Simulation summary

Within r2SCAN with HSE06 band edges, Rh on Hf's site in monoclinic HfO2 in P21/c (in the growth that favours it most, with chemical potentials relative to the elements of -0.32 eV for Rh and -8.85 eV for Hf) (remark: an unsure finite-size correction; not checked against measurements) is found to have a formation energy in the -4 charge state with the Fermi level at the valence band maximum of 17.61 eV and a formation energy in the -5 charge state with the Fermi level at the valence band maximum of 22.60 eV.